Calculated properties

1. HfZrO4 (Pc), F on O's site next to Mg on Hf's site, polar orthorhombic phase, Hf and Zr in alternate (001) planes, charge 0, spin 1/2, on the O site with 1 Hf and 2 Zr at a mean 2.11 Å, about C1 symmetry, nucleus: Hf with 7 O at 2.02 to 2.26 Å, 2.26 Å from the atom with the most spin: DD-PBE0 on HSE06 geometries (remark: this charge is never the stable one; the isotropic part lacks core polarization) isotropic ¹⁷⁷Hf hyperfine coupling a -14.5 MHz, axial ¹⁷⁷Hf hyperfine coupling b (A∥ = a + 2b) -0.53 MHz
2. polar orthorhombic (Pca21) ZrO2 with Mg on 6.25% of the cation sites and Ta on 12.5% of the cation sites, stress-free, one quasi-random Zr26Ta4Mg2O64 cell, single domain, axis 1 the long one and 3 along the polarization as counted from fluorite: r2SCAN+rVV10 (remark: not checked against measurements) piezoelectric constant e33 -1.74 C/m², piezoelectric constant e31 -2.16 C/m², piezoelectric constant e32 -1.95 C/m², piezoelectric constant e15 -0.29 C/m², piezoelectric constant e24 0.72 C/m²
3. amorphous In-Ga-Zn oxide (In:Ga:Zn = 2:1:2), Ga atom (bonded to 5 O at 1.82 to 2.22 Å), defect-free, quenched sample 6: DFT (r2SCAN) (remark: such values missed their lab check; a learned potential made the glass) quadrupole coupling C_Q of ⁷¹Ga 34.9 MHz, field-gradient asymmetry η 0.38
4. amorphous In-Ga-O with In:Ga = 1:5, O atom (bonded to 3 Ga; 2.59 Å from the defect) at an O vacancy holding two H (charge +2; as one H on metal and a hydroxyl; the missing O was bonded to 1 In and 2 Ga; nearest metals Ga at 1.8 Å, Ga at 1.9 Å, In at 2.3 Å, Ga at 3.1 Å and Ga at 3.3 Å): LAK on r2SCAN geometries (remark: such values missed their lab check; a learned potential made the glass) quadrupole coupling C_Q of ¹⁷O 5.00 MHz
5. indium phosphide, chromium-for-indium substitution, most favourable atomic arrangement for each defect charge: hybrid DFT (HSE06) transition level above the valence band top at a hydrostatic volume change of -1.5% (0/-1) 0.801 eV, transition level above the valence band top at a hydrostatic volume change of +1.5% (0/-1) 0.755 eV, transition level above the valence band top at -2% biaxial strain in the (001) plane in the most favourable orientation (0/-1) 0.774 eV, transition level above the valence band top at +2% biaxial strain in the (001) plane in the most favourable orientation (0/-1) 0.578 eV, transition level above the valence band top at -1% strain under uniaxial stress along [110] in the most favourable orientation (0/-1) 0.728 eV, transition level above the valence band top at +1% strain under uniaxial stress along [110] in the most favourable orientation (0/-1) 0.756 eV
6. H loss from SiH4* to give SiH3* and H* on the Si-terminated (10-12) facet of NbSi2 already carrying 16.9 Nb adatoms per nm², 1.53 nm² surface supercell: harmonic transition-state theory on r2SCAN+rVV10//rev-vdW-DF2 (remark: the same calculation in rev-vdW-DF2 missed its lab check on clean surfaces' barriers; the surface itself rearranges; counts from the reactant's rearranged layer; the layer is metastable) log10 of the reaction probability per collision from the gas (300 °C) 0.0
7. amorphous In-Zn-O with In:Zn = 1:5, Zn atom (neighbours O at 1.94, 1.97 and 2.01 Å; H at 1.63 Å; nearest metal Zn at 2.86 Å; 1.63 Å from the defect) at an O vacancy holding two H (charge 0; as two H on metals; the missing O was bonded to 2 In and 2 Zn; nearest metals Zn at 2.1 Å, Zn at 2.1 Å, In at 2.2 Å, In at 2.8 Å and Zn at 3.2 Å): HSE06 on r2SCAN geometries (remark: such values missed their lab check; a learned potential made the glass; the sign means little, as η is near 1) quadrupole coupling C_Q of ⁶⁷Zn -9.4 MHz, field-gradient asymmetry η 0.91
8. β-Si3N4(0001) with 6.0 NH2 and 6.0 NH per nm², band of the rock of CH3 bonded to N (mixed with the antisymmetric deformation of CH3 bonded to N; the highest in wavenumber of 3 such; 2 modes per cell) at the reacting site before the step N-Hf(NH2)(NMe2)2* + NH3 → N-Hf(NH2)2(NMe2)* + HNMe2 (earlier: Hf(NMe2)4 binds at N-H and loses NMe2 as HNMe2, then NH3 replaces the grafted group's NMe2 with NH2, releasing HNMe2), 1.5 nm² cell: r2SCAN+rVV10 (remark: not checked against measurements) infrared intensity (per cell, field normal to the surface) 17 km/mol
9. the transition state of the gas-phase oxidative addition Rh(C2H4)2(acac) + HBr → RhH(C2H4)2(acac)Br, singlet path; acac: acetylacetonate: ωB97X-D3(BJ) magnitude of the imaginary frequency 471 cm-1, total Hirshfeld charge on the first reactant's atoms 0.23 e
10. H-covered Ge(111) with one adatom bound to each topmost Ge, etch step (*Ge)SiH2Cl + HF(g) + H2O(g) → *GeH + H2O(g) + SiH2ClF(g) (HF breaking the last Si-Ge back bond, with H2O as the proton's relay), 1.25 nm² supercell: HSE06-D3(BJ)//r2SCAN+rVV10 with a ωB97M-V cluster correction (remark: r2SCAN+rVV10 missed its lab check on barriers) activation barrier (from the adsorbed state) 0.98 eV, transition-state energy (relative to the separated reactants) 0.28 eV, reverse barrier (from the adsorbed products) 1.67 eV
11. Ag3Sn (Pmmn), D0a structure, axes b < c < a, in shear on (010) along [100], other stresses relaxed: DFT-PBEsol (remark: the same calculation in r2SCAN missed its lab check) ideal shear strength (first peak of the true stress) 2.74 GPa
12. α-cristobalite SiO2(101) surface with 4.9 single silanol groups per nm², band of the Si-O stretch of OH bonded to Si (the higher in wavenumber of 2 such; one mode per cell) at the reacting site after the step O-Hf(C5H5)2Cl* + H2O → O-Hf(C5H5)2(OH)* + HCl (earlier: HfCp2Cl2 binds at O-H and loses Cl as HCl), 1.6 nm² supercell: DFT-PBEsol (remark: another conformer than in r2SCAN+rVV10; the product may have lower forms) mean length of the stretching bonds 1.607 Å
13. Si dangling bond with three Si back-bonds in the near-interface region of Si(001) covered by HfO2, 0.7 Å into the Si from interface 2, the lower (001) face of Si against HfO2, total charge 0, reaction: Si• + HCl → Si-Cl + H: r2SCAN+rVV10 (remark: one path at one site in one model; not checked against measurements) reaction energy from separated reactants to separated products 0.12 eV
14. the reaction AlH3(N(CH3)3)* → AlH2(N(CH3)3)* + H* on Al-terminated Al3Ti(110) precovered with 3.6 N(CH3)2 per nm², 1.4 nm² cell: r2SCAN+rVV10//rev-vdW-DF2 (remark: the same calculation in rev-vdW-DF2 missed its lab check on clean surfaces' barriers; the layer rearranges into a higher form than its reference, and a lower one may exist; it binds differently on the clean surface) energy of the transition state less that on the clean surface, both relative to the gas 1.34 eV
15. MoN (Pnma), B trapped at a vacancy of N, B next to 6 Mo: RPBE on rescaled r2SCAN geometries (remark: not checked against measurements) binding energy of interstitial B to the vacancy (positive if they attract, without zero-point energy) 4.01 eV, binding energy of interstitial B to the vacancy (positive if they attract, with zero-point energy from r2SCAN) 4.01 eV
16. interstitial C in a stack of amorphous HfO2 between TiN(001) electrodes, in the electrode's outer plane at interface 1, 8.6×10¹³ per cm²: LAK (remark: one site in one model; only its sign was checked against measurements) shift of the electron barrier (positive if the effective work function rises) 0.17 eV
17. anatase titanium dioxide, pair made of a magnesium-for-titanium substitution and a nitrogen-for-oxygen substitution, charge 0, spin 1/2, about Cs symmetry, nucleus: N with 1 O at 1.36 Å and 2 Ti at 1.95 to 2.02 Å, part of the defect and with the most spin: PBEsol on HSE06 geometries isotropic ¹⁴N hyperfine coupling a 13.7 MHz, axial ¹⁴N hyperfine coupling b (A∥ = a + 2b) 30.9 MHz, net spin on the atom (in its Voronoi cell) 0.598 electrons
18. Si(100)-(2×1), with one H on each dimer atom, band of the bend of SiH bonded to three Si (10 modes per cell) at the reacting site before the step Si-H* + MoOCl4 → Si-MoOCl3* + HCl, 1.2 nm² cell: DFT-PBEsol harmonic wavenumber (intensity-weighted mean) 583 cm-1
19. (-111)-oriented monoclinic HfO2 after surface hydroxylation (2.3 × 10¹⁴ terminal and 2.3 × 10¹⁴ bridging OH groups/cm²), surface O atom (bonded to H and Hf, and to Fe of the adsorbate; accepting an H bond from O; 0.1 Å above the adsorbate-free surface's top heavy atom) beside the adsorbed product of the step Fe(CO)5 → Fe(CO)4* + CO, surface coverage 0.76 nm⁻²: r2SCAN ΔSCF on r2SCAN+rVV10 geometries (remark: its lab check passed, but had no case like this; the product may have lower forms; less sure, as electrons probably drifted into a level that the hole pulls down) core-level O 1s binding energy (from the vacuum level of the adsorbate-free surface, calibrated to one measured line) 536.77 eV, core-level O 1s binding-energy shift (relative to the substrate's own line) 1.56 eV, final-state (screening) part of the O 1s shift (relative to the substrate's own line) 0.73 eV
20. lone Al adatom on 3% biaxially compressed Cu(110): DFT-PBEsol (remark: the same calculation in r2SCAN+rVV10 missed its lab check on metal adatoms; the adatom is metastable, as it's lower once it enters or rearranges the surface) adsorption energy from the free atom (negative if bound) -4.230 eV
21. monoclinic gallium oxide, pair made of a beryllium-for-gallium substitution and an iron-for-gallium substitution, charge -1, spin 5/2, on the Ga site with 4 O at a mean 1.84 Å and the Ga site with 6 O at a mean 2.00 Å, about C1 symmetry, nucleus: Fe with 6 O at 1.91 to 2.26 Å, part of the defect and with the most spin: PBEsol on HSE06 geometries net spin on the atom (in its Voronoi cell) 4.033 electrons
22. gas-phase dissociation TiCl3(NMe2)⁺ → TiCl3 + NMe2⁺ (rearranged): ωB97M-V//ωB97X-D3(BJ) (remark: not checked against measurements; unsure, as CCSD(T) disagrees; the ion is at best metastable) dissociation energy at 0 K -0.09 eV
23. (001) SnF4 surface, reaction Sn(NH3)* + NH3(g) → Sn(NH3)2* at a top Sn atom (originally bonded to 6 F), surface unit cell of 1.65 nm²: ωB97M-V//r2SCAN+rVV10 (remark: not checked against measurements) reaction energy of the ligand's uptake -0.98 eV
24. the gas-phase dissociation AsMe2(OiPr) → AsMe(OiPr) + CH3: ωB97M-V//ωB97X-D3(BJ) (remark: not checked against measurements) bond dissociation energy at 0 K 2.68 eV
25. monoclinic zirconia (P21/c, no. 14), pair made of a nitrogen-for-oxygen substitution and a nitrogen-for-oxygen substitution, charge -1, spin 1/2, on the O site with 4 Zr at a mean 2.21 Å and the O site with 4 Zr at a mean 2.21 Å, about Ci symmetry, nucleus: Zr with 5 O at 2.07 to 2.30 Å and 2 N at 2.12 to 2.26 Å, 2.12 Å from the atom with the most spin, mean of 2 alike: r2SCAN on HSE06 geometries (remark: this charge is never the stable one; the isotropic part is numerically unsure by about 3 MHz; the isotropic part lacks core polarization; in a test radical the isotropic part was over 25% off the all-electron value) isotropic ⁹¹Zr hyperfine coupling a 8.14 MHz
26. dissociation of adsorbed AlH(CH3)2 into adsorbed AlH(CH3) and CH3 on the Al-terminated (001) surface of θ-CuAl2 carrying 2.2 1-dimethylamino-2-propoxide (dmap) ligands per nm², 1.83 nm² cell, dmap: 1-dimethylamino-2-propoxide: harmonic transition-state theory on RPBE//rev-vdW-DF2 (remark: the layer rearranges into a higher form than its reference, and a lower one may exist; the surface itself rearranges) log10 of the forward rate constant in s⁻¹ (200 °C) -1.6, log10 of the forward rate constant in s⁻¹ (300 °C) 1.0, log10 of the forward rate constant in s⁻¹ (400 °C) 2.8
27. H loss from SiH2I2* to give SiHI2* and H* on the Si-terminated (111) facet of NiSi2 already carrying 15.6 Ni adatoms per nm², 1.15 nm² surface supercell: r2SCAN+rVV10//rev-vdW-DF2 (remark: not checked against measurements; an adsorbed state may be short-lived; it may split as it lands) reaction energy (each species adsorbed separately) -0.09 eV
28. reactant complex of the gas-phase oxidative addition Rh(hfac)(CO) + HI → RhH(hfac)I(CO), singlet; hfac: hexafluoroacetylacetonate: PBE0-D3(BJ)//ωB97X-D3(BJ) (remark: not checked against measurements) enthalpy at 298 K relative to the separated reactants -106.7 kJ/mol
29. the reaction H2O2* → OOH* + H* on Mo(110) precovered with 4.5 N(CH3)2 per nm², 1.12 nm² cell: RPBE//rev-vdW-DF2 (remark: the path may rise further; only an estimate, as no saddle converged; further bonds break past the saddle; the reactant is unbound in this method, so this means little; the top lies below the separated reactants or products) activation barrier from the adsorbed reactant 0.26 eV
30. amorphous In-Zn-O with In:Zn = 1:3, Zn atom (bonded to 5 O; to 4 O without the defect; 2.71 Å from the defect) at interstitial H (charge -1; as a hydroxyl; nearest metals Zn at 2.2 Å, Zn at 2.4 Å, Zn at 2.5 Å, Zn at 2.5 Å and Zn at 2.6 Å): DFT (r2SCAN) (remark: such values missed their lab check; a learned potential made the glass; it may ionize in a larger cell; metals trap two of the electrons, and in HSE06 such forms are almost never as stable as charge +1) quadrupole coupling C_Q of ⁶⁷Zn 16.3 MHz, field-gradient asymmetry η 0.58
31. tantalum phosphide (I41md, no. 109), free-standing (001) nanofilm (thickness 1.14 nm), non-symmetric slab, 8 layers of atoms, tantalum-terminated upper face decorated with ordered chlorine adatoms (9 nm⁻²), at 300 K, current parallel to the more resistive <100> axis in the film plane: DFT (r2SCAN) (remark: not checked against measurements; for the clean film: magnetic here, unlike the bulk, perhaps spuriously; for the clean film: functionals differ widely on its moments) ratio to the clean film's ballistic conductance (along the same crystal direction) 0.841
32. 4H-silicon carbide (P63mc, no. 186), pair made of a magnesium-for-silicon substitution and a nitrogen-for-carbon substitution, 4H polytype, charge 0, spin 1/2, on the hexagonal site of C and the quasi-cubic site of Si, about C1 symmetry, nucleus: Mg with 3 C at 2.06 to 2.18 Å and 1 N at 2.07 Å, part of the defect, 2.18 Å from the atom with the most spin: hybrid DFT (HSE06) (remark: the isotropic part lacks core polarization) isotropic ²⁵Mg hyperfine coupling a 5.66 MHz, axial ²⁵Mg hyperfine coupling b (A∥ = a + 2b) -3.39 MHz